DFT results

When RbAgBi2Se4 (R3m, No. 160) is calculated with HSE06, the theoretical band-gap energy is 0.62 eV.

We ran r²SCAN on SrLaBiCl2 (P3m1, No. 156) and found that its V/N is 32.2 Å³ per atom.

When AgF3 (P6322) (no spin) is calculated with r²SCAN, the enthalpy of formation is -1.13 eV atom⁻¹.

When ZrMn4P2 (P42/mnm, No. 136) (double counting: fixed, kelvin: 600) is calculated with PBEsol+DMFT at 600 K with a fixed double counting, paramagnetic, the band gap of the paramagnetic state from DMFT is 0.0 eV, the mass enhancement m*/m from DFT+DMFT is 2.2, the Sommerfeld coefficient γ per formula unit from DMFT is 41.2 mJ/(mol K²), the largest long-lived local moment of the paramagnet along a single axis from dynamical mean-field theory is 1.0 μB and the largest DMFT instantaneous local moment m_inst along the spin quantisation axis is 2.26 μB.

We ran PBE on Lu3S3I2Br (Pmmn, No. 59) and found that its V/N is 36.2 Å³ per atom.

When ThGeS (I4/mmm, No. 139) is calculated with r²SCAN, the ρ_calc is 8.28 g cm⁻³, the signed distance to the hull of all other phases (positive above) is -99 meV atom⁻¹, the cohesion energy is 5.84 eV atom⁻¹ and the DOS at E_F is 0.21 per eV per atom. In the lab, ThGeS (tetragonal, P4/nmm) shows a density of 8.4 g/cm³ (powder, X-ray density).

We ran r²SCAN on CrCu2ZnGa2 (P4/mmm) and found that its max. atomic moment is 3.22 μB, its μ_0M is 0.00 T, its absolute spin polarisation at the Fermi level is 0.0 % and its energy of the lowest non-ferromagnetic order relative to the ferromagnetic state is -106 meV per magnetic atom.

When LaIr3 (R-3m, No. 166) (no spin) is calculated with PBE, the ρ_calc is 15.79 g cm⁻³, the cohesion energy is 7.08 eV atom⁻¹ and the DOS at E_F is 0.93 per eV per atom.

When Li4SiO3(O2) (P21/m, No. 11) is calculated with r²SCAN, the enthalpy of formation is -2.19 eV atom⁻¹.

We ran perturbation theory for the dielectric response (r²SCAN) on NbBr2Cl2 (Cm) and found that its optical dielectric constant entering the Fröhlich polaron model is 4.49.

We ran PBE on Zr(TeO3)2 (P21/c) and found that its V/N is 19.4 Å³ per atom.

When TiV2O5 (C2/c) is calculated with r²SCAN, the enthalpy of formation is -2.89 eV atom⁻¹.

We ran r²SCAN on FeRu3 (P63/mmc, No. 194) and found that its magnetic moment is 0.25 μ_B/atom.

We ran PBE on TiVSi (P4/nmm) and found that its V/N is 14.5 Å³ per atom.

We ran r²SCAN on Na2RuTaO6 (P21/c, No. 14) and found that its ρ_calc is 6.30 g cm⁻³ and its signed distance to the hull of all other phases (positive above) is 20 meV atom⁻¹.

We ran r²SCAN on LuIr2B2 (I4/mmm, No. 139) and found that its ρ_calc is 14.77 g cm⁻³, its signed distance to the hull of all other phases (positive above) is 39 meV atom⁻¹, its cohesion energy is 6.95 eV atom⁻¹ and its DOS at E_F is 0.25 per eV per atom.

We ran r²SCAN+rVV10 on CsK2VS4 (P-4, No. 81) and found that its enthalpy of formation is -1.34 eV atom⁻¹.

When Lu5IrPb2 (I4/mcm, No. 140) is calculated with r²SCAN (remark: the magnetic order is undecided), the max. atomic moment is 0.18 μB, the μ_0M is 0.00 T, the absolute spin polarisation at the Fermi level is 0.0 % and the energy of the lowest non-ferromagnetic order relative to the ferromagnetic state is -3 meV per magnetic atom.

We ran r²SCANh on Na2LiScO2(N3)2 (C2/m) and found that its magnetic moment is 0.00 μ_B/atom.

When Ag2CdS2 (I-42d, No. 122) is calculated with HSE06, the theoretical minimum direct energy gap is 2.53 eV.

We ran r²SCAN on Cu3ScS3 (C2/m, No. 12) and found that its theoretical band-gap energy is 0.75 eV. When Cu3ScS3 (trigonal, P-3) is measured, the band gap is 1.86 eV (thermal gap from conductivity).

We ran r²SCAN+D4 on BiHgO2I (Pbcn, No. 60) and found that its V/N is 22.3 Å³ per atom.

We ran HSE06 on CuSi2P3 (Imm2) and found that its enthalpy of formation is -0.26 eV atom⁻¹.

We ran r²SCAN+rVV10 on cotunnite SrF2 and found that its ρ_calc is 4.82 g cm⁻³, its signed distance to the hull of all other phases (positive above) is 15 meV atom⁻¹ and its cohesion energy is 5.51 eV atom⁻¹. Measurements on SrF2 (Fm-3m) find a density of 4.2 g/cm³ and a cohesive energy of 5.3 eV per atom.